Cs2AuI (Cmcm) / r²SCAN+D3(BJ) (remark: doubtful: it includes the strain energy of another functional's geometry) / formation energy: -1.12 eV per atom
InGa3Al3N7 (R3m) / LDA (remark: doubtful: it includes the strain energy of another functional's geometry) / formation energy: -1.07 eV per atom
FeIrRhGe (F-43m) / r2SCAN (remark: doubtful) / formation energy: -0.22 eV per atom
PtAg2 (Cmcm) / HSE06 (remark: doubtful: it includes the strain energy of another functional's geometry) / formation energy: -0.01 eV per atom
V3Mo2 (R-3m) / HSE06 / formation energy: -0.14 eV per atom
AuSn2Sb (R-3m) / HSE06 (remark: doubtful: it includes the strain energy of another functional's geometry) / formation energy: 0.00 eV per atom
NbV2C2 (R-3m) / PET-OMAD-S (machine-learned potential) / formation energy: -0.55 eV per atom
Si3P4 (P63/m) / HSE06 / formation energy: 0.06 eV per atom
La3ScS4 (Cmmm) / r²SCAN+SOC / formation energy: -2.32 eV per atom
Al3Ga2As5 (R3m) / r2SCAN / formation energy: -0.56 eV per atom
MgIrCu2 (P4/mmm) / RPA@r²SCAN / formation energy: -0.11 eV per atom
TaNbRu4Ni2 (I4/mmm) / SevenNet-0 (machine-learned potential) / formation energy: -0.14 eV per atom